1. amorphous In-Ga-Zn oxide (In:Ga:Zn = 2:1:2), Zn atom (bonded to 4 O; 3.73 Å from the defect) at an O vacancy holding two H (charge +2; as one H on metal and a hydroxyl; the missing O was bonded to 3 In and 1 Zn; nearest metals Zn at 1.9 Å, In at 2.1 Å, In at 2.2 Å, Ga at 3.7 Å and In at 3.8 Å): DFT (r2SCAN) (remark: not checked against measurements; a learned potential made the glass; without the cell's charged background, about 0.2 eV higher per unit of positive charge; with the core hole its sign may differ) initial-state Zn 1s binding energy relative to the average for zinc in the defect-free film -0.07 eV, ΔE_B(Zn 1s, initial state) with respect to the same site in the defect-free cell 0.00 eV
2. In-Ga-Zn oxide (amorphous, 1:3:6 metal atomic ratio), Zn atom (bonded to 4 O; to 5 O without the defect; 3.45 Å from the defect) at an O vacancy with one H 3.7 Å away (charge -1; as H on metal; the missing O was bonded to 1 Ga and 3 Zn; the metals nearest to the vacant site are Ga at 1.3 Å, Ga at 1.7 Å, Zn at 2.3 Å, Zn at 3.3 Å and Zn at 3.4 Å): HSE06 on r²SCAN geometries (remark: such values missed their lab check; a learned potential made the glass; metals trap two of the electrons, and in HSE06 such forms are almost never as stable as charge +1) nuclear quadrupole coupling constant C_Q of ⁶⁷Zn -16.2 MHz
3. transition state for the gas-phase ligand-exchange reaction WH(O)2Cl + AlH3 → WH2(O)2 + AlH2Cl, step 1 of 2 along the singlet reaction coordinate: ωB97X-D3(BJ) W-Cl bond length (bond that breaks during the reaction) 2.30 angstrom, Mayer bond order (MBO) of the W–Cl bond cleaved during the reaction 1.05, Al-H bond length (bond that breaks during the reaction) 2.34 angstrom, Mayer bond order (MBO) of the Al–H bond cleaved during the reaction 0.13, W-H bond distance (bond that forms during the reaction) 1.78 angstrom, bond order (Mayer) of the W–H bond formed on going from reactants to products 0.81
4. ZnSnO3 with an amorphous structure, reaction Sn-O + HF → Sn-F + H-O of one molecule with one Sn-O bond, for cleavage of one 2.05 Å bond selected for a low transition-state energy, where the attacked Sn has 6 O neighbors and the departing O has 3 Sn neighbors, with angles of 109° and 144° to the bond at that O: rev-vdW-DF2 on r²SCAN+rVV10 geometries (remark: the same calculation in r2SCAN+rVV10 missed its lab check on reaction energies; a learned potential made the glass; other bonds change too; the search is unsure in glasses with a metal; the attacked bond doesn't fully break; the energy may include a settling of the glass) energy change on reaction, starting from the free gas and the gas-free glass (negative when favoured) 0.14 eV